Q: What does r2SCAN+U give for MoClF2 (space group I41/amd)?
A: The magnetic moment is 0.00 μB per atom.

Task: estimate the DFT (r2SCAN) result for Ir3B2 (space group P63/mmc).
Answer: magnetic moment 0.00 μB per atom

Task: estimate the DFT (r2SCAN) result for Nb2Ni2In (space group P4/mbm, No. 127).
Answer: formation energy -0.18 eV per atom

Q: What does r2SCAN+rVV10 give for Tl2HgO2 (space group C2/m, No. 12)?
A: The volume is 21.5 Å³ per atom.